Calculated properties

| Compound | Symmetry | Case | Functional | Remark | Magnetic moment [μB per atom] |
|---|---|---|---|---|---|
| BaFe<sub>2</sub>P<sub>2</sub>O<sub>8</sub> | No. 2 | uniaxial strain ε = +1.6% along [010] | PBE | - | 0.62 |
| MnFeCr<sub>4</sub>S<sub>8</sub> | No. 216 | - | HSE03 | not the ground state | 1.50 |